compound & case & theory & remark & effective coordination number of Ca & largest displacement of Ca from its ideal site [Å] & mean bond length of Ti [Å] & shortest bond of Ti [Å] & effective coordination number of Ti & largest displacement of Ti from its ideal site [Å] \\
\hline
(111)-oriented BaTiO3/CaTiO3 perovskite superlattice & 1 and 1 cation planes in turn, stress-free, space group R3 & r2SCAN+rVV10 & not checked against measurements & 7.7 & 0.32 & 1.947 & 1.876 & 5.4 & 0.19 \\